Neutral interstitial germanium in HfGeTe₄ in Cmc2₁ (36-atom cell) was studied in DFT-HSE06 (remark: doubtful), where its total spin magnetic moment of the cell equals 2 μ_B. Within r2SCAN+D3(BJ), GaAl3Sb4 in R3m is found to have a computed min. direct gap of 0.949 eV.